Calculated properties

O vacancy near the SiO2/Si0.5Ge0.5(001) interface, with Si0.5Ge0.5 strained to Si, 5.7 Å into the amorphous SiO2 from interface 1, total charge 0, reaction: Si-Si + H2 → Si-H + H-Si by r²SCAN+rVV10 (remark: one path at one site in one model; not checked against measurements) → reverse barrier 3.36 eV